Calculated properties

We ran DFT-LDA on monoclinic P21/c HfO₂ co-doped with La (6.25%) and Nb (6.25%) on the cation sublattice (film constrained in plane to the (001) net of the polar phase, biaxially strained by -2%, own lowest-energy orientation, alloy modeled by one Hf₂₈La₂Nb₂O₆₄ SQS) (remark: not checked against measurements) and found that its pseudocubic short-axis length is 4.917 Å, its intermediate pseudo-cubic cell parameter is 5.099 Å and its length of the longest pseudocubic cell edge is 5.319 Å.
We ran DFT-LDA on orthorhombic antipolar Hf₀.₅Zr₀.₅O₂ (space group No. 61, Pbca) containing yttrium on 6.25% of its cation sites and charge-balancing oxygen vacancies on 1.56% of its O sites (no applied stress, one SQS realization with cell contents Hf₁₅Zr₁₅Y₂O₆₃) and found that its pseudocubic short-axis length is 4.984 Å, its intermediate pseudo-cubic cell parameter is 5.044 Å and its length of the longest pseudocubic cell edge is 5.204 Å.
We ran DFT (PBEsol) on Pca2₁ Hf₀.₅Zr₀.₅O₂ with 6.25% La on cation sites, compensated by vacancies on 1.56% of O sites (film constrained in plane to the (111) net of the polar phase, biaxially strained by -2%, own lowest-energy orientation, alloy modeled by one Hf₁₅Zr₁₅La₂O₆₃ SQS) (remark: not checked against measurements) and found that its pseudocubic short-axis length is 5.038 Å, its intermediate pseudo-cubic cell parameter is 5.091 Å and its length of the longest pseudocubic cell edge is 5.225 Å.
We ran r2SCAN meta-GGA on the tetragonal P42/nmc phase of ZrO₂ with Y (6.25% of cation sites) and Sc (6.25% of cation sites), charge-balanced by vacancies on 3.12% of the O sublattice (no applied stress, one SQS realization with cell contents Zr₂₈Y₂Sc₂O₆₂) (remark: not checked against measurements) and found that its pseudocubic short-axis length is 5.115 Å, its intermediate pseudo-cubic cell parameter is 5.123 Å and its length of the longest pseudocubic cell edge is 5.160 Å.
When monoclinic (P21/c) HfO2 with Ti on 12.5% of the cation sites (clamped to the polar phase's (111) plane at -2% biaxial strain, in its own lowest orientation, one quasi-random Hf28Ti4O64 cell) is calculated with r²SCAN+rVV10 (remark: not checked against measurements; the monoclinic phase is strongly distorted), the pseudocubic short-axis length is 4.991 Å, the intermediate pseudo-cubic cell parameter is 5.102 Å and the length of the longest pseudocubic cell edge is 5.320 Å.
We ran DFT (PBEsol) on antipolar orthorhombic (Pbca) HfO2 with Zr on 50% of the cation sites, with the dopants filling adjacent cation planes in turn, normal to the polar phase's c axis (Hf₁₆Zr₁₆O₆₄ cell at its equilibrium lattice parameters) and found that its pseudocubic short-axis length is 5.006 Å, its intermediate pseudo-cubic cell parameter is 5.059 Å and its length of the longest pseudocubic cell edge is 5.233 Å.
We ran DFT (PBEsol) on polar orthorhombic (Pca21) ZrO2 with Ba on 3.12% of the cation sites and compensating vacancies on 1.56% of the O sites (clamped to the polar phase's (001) plane at -1% biaxial strain, in its own lowest orientation, one quasi-random Zr31BaO63 cell) (remark: not checked against measurements) and found that its pseudocubic short-axis length is 5.002 Å, its intermediate pseudo-cubic cell parameter is 5.132 Å and its length of the longest pseudocubic cell edge is 5.223 Å.
When non-polar orthorhombic (Pbcn) HfO2 with Y on 3.12% of the cation sites, Gd on 3.12% of the cation sites and compensating vacancies on 1.56% of the O sites (stress-free, one quasi-random Hf30YGdO63 cell) is calculated with r²SCAN+rVV10 (remark: not checked against measurements), the pseudocubic short-axis length is 4.962 Å, the intermediate pseudo-cubic cell parameter is 5.200 Å and the length of the longest pseudocubic cell edge is 5.643 Å.
When monoclinic P21/c Hf₀.₅Zr₀.₅O₂ co-doped with La (6.25%) and Ta (6.25%) on the cation sublattice (film constrained in plane to the (001) net of the polar phase, biaxially strained by -2%, own lowest-energy orientation, alloy modeled by one Hf₁₄Zr₁₄La₂Ta₂O₆₄ SQS) is calculated with DFT (PBEsol) (remark: not checked against measurements), the pseudocubic short-axis length is 4.970 Å, the intermediate pseudo-cubic cell parameter is 5.158 Å and the length of the longest pseudocubic cell edge is 5.415 Å.
When Pbca Hf₀.₅Zr₀.₅O₂ doped with 6.25% Ge on the cation sublattice plus 3.12% uncompensated vacancies on the O sublattice (no applied stress, one SQS realization with cell contents Hf₁₅Zr₁₅Ge₂O₆₂) is calculated with DFT-LDA (remark: not checked against measurements), the pseudocubic short-axis length is 4.956 Å, the intermediate pseudo-cubic cell parameter is 5.039 Å and the length of the longest pseudocubic cell edge is 5.200 Å.
We ran DFT (PBEsol) on P21/c-phase HfO₂ with 3.12% of cation sites La, 3.12% of cation sites Gd and 1.56% of O sites vacant to compensate charge (no applied stress, one SQS realization with cell contents Hf₃₀LaGdO₆₃) (remark: not checked against measurements) and found that its pseudocubic short-axis length is 5.121 Å, its intermediate pseudo-cubic cell parameter is 5.205 Å and its length of the longest pseudocubic cell edge is 5.292 Å.
We ran DFT-LDA on P21/c-phase Hf₀.₅Zr₀.₅O₂ with 6.25% of cation sites Al, 3.12% of cation sites Ge and 1.56% of O sites vacant to compensate charge (no applied stress, one SQS realization with cell contents Zr₁₅Hf₁₄Al₂GeO₆₃) (remark: not checked against measurements) and found that its pseudocubic short-axis length is 5.039 Å, its intermediate pseudo-cubic cell parameter is 5.105 Å and its length of the longest pseudocubic cell edge is 5.244 Å.